compound & system & functional & remark & result \\
\hline
C$_{2}$H$_{5}$* on Ir(111) at an acac precoverage of 3.1 nm⁻² & 1.61 nm² cell, acac: acetylacetonate & optB88-vdW//rev-vdW-DF2 & the same calculation in rev-vdW-DF2 missed its lab check on clean surfaces; the layer rearranges into a higher form than its reference, and a lower one may exist; the layer has a lower arrangement that the search missed; the search may have missed a lower arrangement of the layer & formation energy relative to CH$_{4}$(g) and H$_{2}$(g) 1.49 eV \\
Cu(cyclo[CH2CH2CHCHCH2CHCHCH]) adsorbed on Al/Cu-terminated η2-CuAl(001) (axes b < c < a) & - & rev-vdW-DF2 & this method missed its lab check & E$_{f}$ [reference phases: Cu(s), CH$_{4}$(g), H$_{2}$(g)] 7.89 eV \\
RhCl(CO) adsorbed on Si-terminated MnP-type RhSi(011) (axes b < a < c) precovered with 15.2 Si per nm² & 1.58 nm² cell & rev-vdW-DF2 & this method missed its lab check on clean surfaces; an adsorbed state may be short-lived & E$_{f}$ [Rh(s)/CH$_{4}$(g)/H$_{2}$O(g)/HCl(g)/H$_{2}$(g) references] -0.14 eV \\
adsorbed CH$_{3}$O on Mo(321) (cyclopentadienyl precoverage 2.4 nm⁻²) & lateral cell area: 1.67 nm² & r2SCAN+rVV10//rev-vdW-DF2 & the same calculation in rev-vdW-DF2 missed its lab check on clean surfaces; the layer has a lower arrangement that the search missed & formation energy referenced to gas-phase CH$_{4}$, H$_{2}$O and H$_{2}$ -0.51 eV \\
H_i close to the Si(001)–HfO$_{2}$ boundary & 7.9 Å into the Si from interface 2, the lower (001) face of Si against HfO2, bonded to 2 Si at charge +1, bonded to 1 Si at charge -1, Fermi level at the VBM of Si, against H2 molecules & r2SCAN & one site in one model; its depth differs with its charge; not checked against measurements & formation energy of the defect with charge q = -1 2.18 eV \\
interstitial oxygen in amorphous indium gallium zinc oxide (In:Ga:Zn = 2:1:1) & site where the defect resides as a peroxide in charge state 0, first O coordinated by In (2.25, 2.34 Å), second O by In (2.23, 2.29, 2.30 Å), Fermi level at the conduction band minimum, relative to ½O$_{2}$ & HSE06 & a learned potential made the glass; not checked against measurements, and a related check on crystals missed; one site in one model; includes a lasting rearrangement of the glass & formation energy at charge -2 -0.78 eV \\
CH$_{2}$N adsorbed on N-precovered (11.8 nm⁻²) Si-terminated Mo$_{3}$Si(110) & lateral cell area: 1.35 nm² & RPBE//rev-vdW-DF2 & the same calculation in rev-vdW-DF2 missed its lab check on clean surfaces; the surface itself rearranges; the layer rearranges into a higher form than its reference, and a lower one may exist; the layer has a lower arrangement that the search missed; may include a further rebuilding of the surface & formation energy referenced to gas-phase CH$_{4}$, NH$_{3}$ and H$_{2}$ 1.46 eV; ΔE$_{ads}$ relative to the clean surface (positive = weaker adsorption) -0.32 eV \\
Ga-on-Si substitution near the Si$_{3}$N$_{4}$/polar GaN interfaces & 4.0 Å into the amorphous Si3N4 from interface 1, the Ga face, (0001), of GaN against Si3N4, at a site bonded to 4 N, Fermi level at the VBM of GaN, against α-Ga and Si & HISS & one site in one model; its rebonding leaves an atom further out short of a bond; a hybrid's energy for a metal is a doubtful reference; not checked against measurements & formation energy of the defect with charge q = +1 2.59 eV \\
CH on Al/Sc-terminated Al$_{3}$Sc(111) in the presence of preadsorbed nitrogen (12.1 × 10¹⁴ atoms/cm²) & lateral cell area: 1.16 nm² & r2SCAN+rVV10//rev-vdW-DF2 & the same calculation in rev-vdW-DF2 missed its lab check on clean surfaces; the surface itself rearranges; the layer rearranges into a higher form than its reference, and a lower one may exist; the layer has a lower arrangement that the search missed; may include a further rebuilding of the surface & formation energy relative to CH$_{4}$(g) and H$_{2}$(g) 0.21 eV; ΔE$_{ads}$ relative to the clean surface (positive = weaker adsorption) -1.11 eV \\
interstitial oxygen close to the interface of m-HfO$_{2}$(001) with amorphous SiO$_{2}$ & 5.1 Å into the monoclinic HfO2 from interface 2, bonded to 3 Hf + 1 O at charge +2, bonded to 3 Hf at charge -2, Fermi level at the VBM of monoclinic HfO2, against O2 molecules & HSE06 & one site in one model; not converged with the cell's size; not checked against measurements & formation energy of the defect with charge q = +2 -0.56 eV \\
oxygen vacancy in amorphous gallium–tin oxide (Ga:Sn atomic ratio 1:1) & site mean, E$_{F}$ set to the CBM, μ = ½E(O$_{2}$) & r2SCAN & a learned potential made the glass; not checked against measurements; some of its traps are shallow in r2SCAN, and may ionise in a larger cell; at some sites another trap is over 1 eV lower & formation energy at charge 0 3.38 eV \\
interstitial hydrogen in amorphous indium tin zinc oxide (In:Sn:Zn = 3:1:2) & site mean, E$_{F}$ set to the CBM, μ = ½E(H$_{2}$) & r2SCAN & a learned potential made the glass; not checked against measurements; some of its traps are shallow in r2SCAN, and may ionise in a larger cell & formation energy at charge -1 0.96 eV \\
interstitial F in amorphous In-Ga oxide (In:Ga = 1:1) & at a site where it rests at charge -1 as a fluoride ion, with F bonded to Ga at 2.00 Å, Ga at 2.13 Å, In at 2.31 Å, Fermi level at the conduction band minimum, against ½F2 & HSE06 (relaxed in HSE06) & a learned potential made the glass; not checked against measurements; one site in one model; includes a lasting rearrangement of the glass & formation energy at charge -1 -3.11 eV \\
CCH2NH2 adsorbed on Co/Si-terminated CoSi2(110) & - & RPBE//rev-vdW-DF2 & the same calculation in rev-vdW-DF2 missed its lab check & formation energy referenced to gas-phase CH$_{4}$, NH$_{3}$ and H$_{2}$ 3.01 eV \\
cyclo[CCHCHCHCH] on the Sc/Si-terminated ScSi(010) surface (c < a < b setting) & - & optB88-vdW//rev-vdW-DF2 & the same calculation in rev-vdW-DF2 missed its lab check & formation energy relative to CH$_{4}$(g) and H$_{2}$(g) 4.66 eV \\
Ni(tmeda)Cl adsorbed on Al-terminated NiAl(100) & tmeda: tetramethylethylenediamine & rev-vdW-DF2 & this method missed its lab check & E$_{f}$ [Ni(s)/CH$_{4}$(g)/NH$_{3}$(g)/HCl(g)/H$_{2}$(g) references] 1.61 eV \\
SiH$_{2}$CH$_{3}$ adsorbed on Si-terminated PtSi(011) (b < a < c) precovered with 17.7 Pt nm⁻² & lateral cell area: 1.58 nm² & optB88-vdW//rev-vdW-DF2 & the same calculation in rev-vdW-DF2 missed its lab check on clean surfaces; an adsorbed state may be short-lived & formation energy referenced to gas-phase CH$_{4}$, SiH$_{4}$ and H$_{2}$ -0.81 eV; ΔE$_{ads}$ relative to the clean surface (positive = weaker adsorption) -0.01 eV \\
substitutional nitrogen impurity (N_O) in an amorphous oxide of Ga and Zn in the atomic ratio 2:1 & O site, pre-defect bonds 1.83/1.84 Å to Ga and 2.02 Å to Zn, E$_{F}$ = E$_{C}$, vs. ½N$_{2}$ and ½O$_{2}$ & HSE06 (relaxed in HSE06) & a learned potential made the glass; not checked against measurements, and a related check on crystals missed; one site in one model & formation energy at charge +1 6.53 eV; formation energy at charge 0 4.57 eV; formation energy at charge -1 3.81 eV \\
CCNH on Pt(111) & - & optB88-vdW//rev-vdW-DF2 & the same calculation in rev-vdW-DF2 missed its lab check & formation energy referenced to gas-phase CH$_{4}$, NH$_{3}$ and H$_{2}$ 3.41 eV \\
Si substituting for Ga near the a-Al$_{2}$O$_{3}$/a-InGaZnO$_{4}$ interface & 0.3 Å into the amorphous InGaZnO4 from interface 2, at a site bonded to 5 O, Fermi level at the VBM of amorphous InGaZnO4, against Si and α-Ga & HISS & one site in one model; not converged with the cell's size; a hybrid's energy for a metal is a doubtful reference; not checked against measurements & formation energy of the defect with charge q = +2 -6.80 eV \\
RuH$_{2}$(ads) on RuAl(110) with Al/Ru termination & - & r2SCAN+rVV10//rev-vdW-DF2 & the same calculation in rev-vdW-DF2 missed its lab check; the energy of spin polarization is rev-vdW-DF2's; some starts fell apart, so it may be short-lived; the slab's lower magnetic state isn't used & formation energy relative to Ru(s) and H$_{2}$(g) 0.75 eV \\
interstitial O near the Al$_{2}$O$_{3}$/Al$_{0.25}$Ga$_{0.75}$N(0001) interface & 4.8 Å into the Al0.25Ga0.75N from interface 1, the Ga face, (0001), of Al0.25Ga0.75N against Al2O3, bonded to 2 Al + 2 Ga at charge +2, bonded to 3 Al at charge -2, Fermi level at the VBM of Al0.25Ga0.75N, against O2 molecules & HSE06 & one site in one model; includes a wider rearrangement of the stack; the defect moves or rebonds away from this site; not checked against measurements & formation energy of the defect with charge q = +2 -1.50 eV; formation energy of the defect with charge q = +1 -0.07 eV; formation energy of the defect with charge q = 0 0.89 eV; formation energy of the defect with charge q = -1 4.56 eV; formation energy of the defect with charge q = -2 7.14 eV \\
C2H5 adsorbed on Rh(111) precovered with 9.9 F per nm² & 1.01 nm² cell & optB88-vdW//rev-vdW-DF2 & the same calculation in rev-vdW-DF2 missed its lab check on clean surfaces & formation energy relative to CH$_{4}$(g) and H$_{2}$(g) 0.83 eV; ΔE$_{ads}$ relative to the clean surface (positive = weaker adsorption) -0.08 eV \\
N adatom on Al/Co-terminated CoAl(110) with 6.6 Al(CH$_{3}$) per nm² preadsorbed & lateral cell area: 0.91 nm² & RPBE//rev-vdW-DF2 & the same calculation in rev-vdW-DF2 missed its lab check on clean surfaces & formation energy relative to NH$_{3}$(g) and H$_{2}$(g) 1.54 eV; ΔE$_{ads}$ relative to the clean surface (positive = weaker adsorption) 0.92 eV \\
HfH(cyclo[CCHCHCHCH])CpCl adsorbed on Hf/N-terminated HfN(100) & - & optB88-vdW//rev-vdW-DF2 & the same calculation in rev-vdW-DF2 missed its lab check & formation energy ΔE$_{f}$ with respect to solid hafnium and gaseous CH$_{4}$, HCl and H$_{2}$ 4.63 eV \\
interstitial H near the interface of SiO2 on the polar faces of GaN & 1.6 Å into the amorphous SiO2 from interface 1, the Ga face, (0001), of GaN against SiO2, bonded to 1 O at charge +1, bonded to 1 Ga at charge -1, Fermi level at the VBM of GaN, against H2 molecules & HSE06 & one site in one model; the H stays a proton, with its electrons on the stack's own atoms; not checked against measurements & formation energy of the defect with charge q = 0 0.52 eV \\
Mo_Al defect near the amorphous Al$_{2}$O$_{3}$/1L MoS$_{2}$ interface & 5.0 Å into the amorphous Al2O3 from interface 1, at a site bonded to 4 O, Fermi level at the VBM of monolayer MoS2, against bcc Mo and fcc Al & HSE06+D3(BJ) & one site in one model; includes a wider rearrangement of the stack; not converged with the cell's size; a hybrid's energy for a metal is a doubtful reference; not checked against measurements & formation energy of the defect with charge q = +3 1.45 eV; formation energy of the defect with charge q = +1 2.57 eV \\
interstitial C near the interface of nitrided SiO2 on the polar faces of 4H-SiC & 0.6 Å into the amorphous SiO2 from interface 2, the C face, (000-1), of 4H-SiC against nitrided SiO2, bonded to 1 C + 1 O at charge +2, bonded to 1 C + 1 O + 1 Si at charge -2, Fermi level at the VBM of 4H-SiC, against graphite & HISS & one site in one model; not checked against measurements & formation energy of the defect with charge q = +2 1.27 eV \\
CH$_{3}$C(CH)(CH$_{3}$)NH$_{2}$ on W(110) & - & optB88-vdW//rev-vdW-DF2 & the same calculation in rev-vdW-DF2 missed its lab check & formation energy referenced to gas-phase CH$_{4}$, NH$_{3}$ and H$_{2}$ 1.31 eV \\
O_i close to the Ge(001)–HfO$_{2}$ boundary & 0.5 Å into the Ge from interface 1, the upper (001) face of Ge against HfO2, bonded to 2 Ge at charge +2, bonded to 1 Ge + 1 Hf at charge -2, Fermi level at the VBM of Ge, against O2 molecules & HISS & one site in one model; includes a wider rearrangement of the stack; not checked against measurements & formation energy of the defect with charge q = +2 -4.45 eV \\
hfac adsorbed on Al/Cu-terminated θ-CuAl2(101) & hfac: hexafluoroacetylacetonate & optB88-vdW//rev-vdW-DF2 & the same calculation in rev-vdW-DF2 missed its lab check; the surface itself rearranges & ΔE$_{f}$ [H$_{2}$O(g)/CH$_{4}$(g)/HF(g)/H$_{2}$(g) reference] 7.05 eV \\
Mo(CH3C(CH2)(CH3)N)((CH3)3CN) adsorbed on Si-terminated Mo5Si3(110) & - & rev-vdW-DF2 & this method missed its lab check & formation energy ΔE$_{f}$ with respect to solid molybdenum and gaseous CH$_{4}$, NH$_{3}$ and H$_{2}$ 4.22 eV \\